With r2SCAN+rVV10, we obtain for a free-standing (100) film of 6 cation layers cut from non-polar orthorhombic (Pbcn) Hf0.5Zr0.5O2 (indexed on a 4.9 × 5.7 × 5.2 Å cell, Hf and Zr in alternate planes, at -3% biaxial strain, bare) (remark: not checked against measurements; it may have no barrier to the lower form; only metastable) a γ_surf (mean of both faces, relative to the equally strained crystal) of 2.31 J/m2, an excess energy over the strain-free bulk monoclinic polymorph (P21/c) of 826.7 meV per cation, a ΔE above the lowest-energy configuration found for the same film of 184 meV per cation and an unsigned vacuum potential jump ΔV_vac between opposite faces of 0.27 eV.